4H-metallic silver was studied in HSE06 (remark: not checked against measurements), where its Fermi surface area (both spin channels included) equals 35.4 Å⁻², its Fermi velocity averaged over the Fermi surface equals 16.3 ×10⁵ m/s and its Fermi-level DOS per atom equals 0.240 states/(eV atom).

the aqueous cleavage of the P-O bond of [P(O)(OH)2-OP(O)2(OH)]⁻ by water (3 further explicit waters, in pure water, an alternative to the lowest path found, dissociative path) was studied in LC-ωPBE-D3(BJ)/SMD//B3LYP-D4 (remark: this method missed its lab check; rough, as a constrained structure stands in for a saddle), where its Gibbs free energy barrier at 25 °C (largest rise from the reactants or any preceding minimum) equals 133.7 kJ/mol.

the asymmetric 46.4° grain boundary (12 -11 5)/(16 -3 -5) (Σ29) in fcc Al was studied in RPBE (remark: not checked against measurements; a lower structure may exist; sensitive to the k-points), where its E_GB equals 0.47 J/m2.

Within r²SCAN, a Zn atom (bonded to 5 O at 1.94 to 2.20 Å) in In-Ga-Zn oxide (amorphous, 4:2:3 metal atomic ratio) (defect-free, quenched sample 5) (remark: such values missed their lab check; a learned potential made the glass) is found to have a ⁶⁷Zn quadrupolar coupling constant C_Q of -21.2 MHz and an EFG tensor asymmetry of 0.08.

Within DD-RSH-CAM, Fe on In's site in InAl7N8 (Cm) (an ordered alloy) (remark: this method missed its lab check on levels) is found to have a zero-phonon line (ZPL) for hole capture at q = -1 of 4.13 eV, a Franck–Condon shift for hole capture at charge -1 of 0.79 eV, an average phonon energy for hole capture in charge state -1 of 88 meV, a lower bound on the HR factor for hole capture at charge -1 of 9.0, a classical barrier for nonradiative hole capture in charge state -1 of 3.55 eV and a photoluminescence peak energy for radiative recombination of a valence-band hole with the defect in charge state -1 of 3.34 eV.

Within r2SCAN+rVV10//rev-vdW-DF2, the reaction cyclo[CH2CHCHCHCHCHCHCH]* + O* → cyclo[CCHCH2CHCHCHCHCH]* + OH* on Cu(111) (remark: the same calculation in rev-vdW-DF2 missed its lab check) is found to have a reaction barrier referenced to the separately adsorbed reactants of 1.05 eV.

Within r2SCAN+rVV10, the reaction O-H* + Ru(tmm)(CO)3 → O-Ru(CO)3(tmm·H)* (Ru(tmm)(CO)3 = tricarbonyl(trimethylenemethane)ruthenium) at a full inhibitor layer of (dimethylamino)trimethylsilane (bound by SiMe3(NMe2) + H* → SiC3H9* + C2H7N; 2.0 per nm²), less one molecule per cell, on β-phase Si₃N₄(0001) covered by 6.0 OH and 6.0 NH per nm² (1.50 nm² cell) (remark: the slab has a lower form) is found to have a transition-state Bader charge of the reacting O atom of -1.53 e, a transition-state Bader charge of the reacting H atom of 0.22 e, a transition-state Bader charge of the reacting Ru atom of 0.98 e and a transition-state Bader charge of the reacting C atom of -0.19 e.

the gas-phase DEA reaction GeFCl₂ + e⁻ → GeCl₂⁻ + F was studied in CCSD(T)//ωB97X-D3(BJ) (remark: not checked against measurements), where its thermodynamic threshold (T = 0 K) equals 1.74 eV.

Within GGA-PBEsol, the band of the torsion of NH2 bonded to Ga (the highest in wavenumber of 4 such; one mode per cell) on GaN(0001), with NH2 on three in four of the top Ga atoms and NH3 on the rest (1.0 nm² cell) (remark: the slab has an unscreened polarization field) is found to have a harmonic frequency ω of 573 cm^-1.

Within PBE0-D3(BJ)//ωB97X-D3(BJ), the process e⁻ + ScCl₃(CO) → ScCl₃⁻ + CO (DEA, gas phase) (remark: not checked against measurements) is found to have a thermodynamic threshold (T = 0 K) of -1.17 eV.

Within PBEsol ΔSCF on r2SCAN geometries, the W_{Ti} defect in tetragonal strontium titanium trioxide (I4/mcm, #140) (charge +2, atom: O with 1 W at 1.91 Å, 1 Ti at 2.08 Å and 4 Sr at 2.72 to 2.92 Å, 1.9 Å from the defect) (remark: such values missed their lab check) is found to have an O 1s core-level shift relative to the same site in the perfect crystal of 0.62 eV and a ΔE_B(O 1s) relative to the perfect-crystal O site average of 0.62 eV.

Within r2SCAN+rVV10 on rescaled rev-vdW-DF2 geometries, Ru in place of one Al atom in the top plane of the Al-terminated RuAl(100) surface (remark: the same calculation in rev-vdW-DF2 missed its lab check on pure metals; magnetic, but relaxed without spin) is found to have a reaction energy ΔE for host + Ru(s) → Ru-substituted host + Al(s) of 3.09 eV.

Within r2SCAN-D4//ωB97X-D3(BJ), gaseous WCp(CO)⁺ (triplet, cation of: carbonyl(cyclopentadienyl)tungsten) is found to have an E_elec(S = 2) − E_elec(S = 1) of 0.33 eV.

gaseous Au(PMe3)⁻ (singlet, in loosely held pieces, anion of: (trimethylphosphine)gold) was studied in ωB97X-D3(BJ), where its zero-point vibrational energy equals 3.097 eV.

A C atom (bonded to O and Mo, and to Si of the surface) of intact adsorbed Mo(CO)6 on bare Si(100), with buckled dimers (p(2×2)) (coverage 0.85 per nm²) was studied in r2SCAN+rVV10 (remark: at best metastable, as a reacted form is lower), where its length of the C–O bond equals 1.31 Å, its length of the C–Mo bond equals 2.16 Å, its interatomic distance of the C-Si bond (adsorbate to substrate) equals 1.96 Å and its height relative to the topmost heavy atom of the surface before adsorption equals 1.3 Å.

Within PBEsol on rescaled r2SCAN geometries, an unsupported nanowire of diameter 0.85 nm with its axis along [111], made of cubic nickel monoaluminide (Pm3̄m, #221) (24 atoms per repeat, as Al12Ni12) is found to have a Fermi-level DOS per atom of 0.523 states/(eV atom).

Within GGA-PBEsol, gallium-doped ZrO₂, monoclinic P21/c polymorph, 6.25% cation-site substitution, 1.56% of O sites vacant as compensation (clamped to the polar phase's (111) plane at +3% biaxial strain, in its own lowest orientation, one quasi-random Zr30Ga2O63 cell) (remark: not checked against measurements) is found to have a mean static dielectric constant at fixed strain of 23.1, a strain-clamped static relative permittivity normal to the film, long axis at about 55° and twofold axis at about 55° to the normal, which lies in the obtuse angle of 22.4, an average high-frequency dielectric constant ε_∞ of 5.38, a lowest eigenvalue of the clamped static dielectric tensor of 19.5, an intermediate principal static dielectric constant (strain-clamped) of 23.1 and a largest principal static ε_r at constant strain of 26.6.

Within r2SCAN+rVV10//rev-vdW-DF2, the reaction Rh(CH2CHCHCH2)Cp(g) + 9 (CH3)2NNH2(g) → Rh(s) + 9 CH3NCH2(g) + 9 HCN(g) + 29/2 H2(g) (remark: this method missed its lab check, putting depositions too far uphill) is found to have a reaction energy (electronic) of 17.81 eV, a reaction free energy at 200 °C with each gas at 1 bar of -2.08 eV, a reaction free energy at 300 °C with each gas at 1 bar of -5.34 eV and a reaction free energy at 400 °C with each gas at 1 bar of -8.65 eV.

oxygen vacancy with incorporated hydrogen near the interface between amorphous HfO₂ and the amorphous In₃GaZn₂O₈ beneath it (0.5 Å into the amorphous In3GaZn2O8 from interface 2) was studied in TASK (remark: one site in one model; the glass itself may hold the carrier; the passivant doesn't stay bonded at the defect; includes a wider rearrangement of the stack; the same calculation in HSE06 missed its lab check), where its thermodynamic transition level ε(+3/+1) relative to the valence band maximum of amorphous In₃GaZn₂O₈ equals 2.04 eV.

the dissociation of adsorbed SiFN(CH₃)₂ into adsorbed N(CH₃)₂ and SiF on the Si-terminated TaSi₂(101̄2) surface was studied in optB88-vdW//rev-vdW-DF2 (remark: not checked against measurements), where its ΔE of reaction with adsorbates at infinite separation equals -0.18 eV.

An O atom (bonded to 3 In and 1 Zn; 3.26 Å from the defect) at interstitial H (charge -1; as a hydroxyl; nearest metals In at 2.7 Å, In at 2.8 Å, In at 2.8 Å, In at 2.8 Å and In at 2.9 Å) in In-Zn-O in the amorphous phase (In:Zn at. ratio 5:1) was studied in r²SCAN (remark: such values missed their lab check; a learned potential made the glass; metals trap two of the electrons, and in HSE06 such forms are almost never as stable as charge +1; includes a lasting rearrangement of the glass), where its ¹⁷O quadrupole coupling constant (C_Q) equals 3.03 MHz and its EFG tensor asymmetry equals 0.55.

Within HSE06 at r2SCAN's lattice, the B_{Si}-Cᵢ associate in 4H-carborundum (4H polytype, charge -1, Cs symmetry, local vibrational mode: the 2nd highest of 3) is found to have a harmonic frequency ω of 1061 cm^-1.

Within r2SCAN-D4//ωB97X-D3(BJ), the gas-phase dissociative electron attachment e⁻ + Fe(CO)3(NMe3) → Fe(CO)3⁻ + NMe3 (remark: not checked against measurements; a ground state's spin is unsure) is found to have a thermodynamic threshold (T = 0 K) of -0.42 eV.

An O atom (bonded to 2 In and 2 Zn; 3.18 Å from the defect) at an O vacancy holding one H (charge -1; as H on metal; the missing O was bonded to 3 In and 1 Zn; nearest metals In at 1.7 Å, Zn at 2.0 Å, Zn at 2.2 Å, Zn at 2.7 Å and Zn at 3.0 Å) in In-Zn-O in the amorphous phase (In:Zn at. ratio 1:3) was studied in r²SCAN (remark: not checked against measurements; a learned potential made the glass; it may ionize in a larger cell; metals trap two of the electrons, and in HSE06 such forms are almost never as stable as charge +1; without the cell's charged background, about 0.2 eV higher per unit of positive charge; with the core hole its sign may differ), where its initial-state O 1s core-level shift (CLS) from the mean O binding energy in the defect-free film equals 0.49 eV and its O 1s binding energy shift in the initial-state approximation, relative to the same atom without the defect equals 0.27 eV.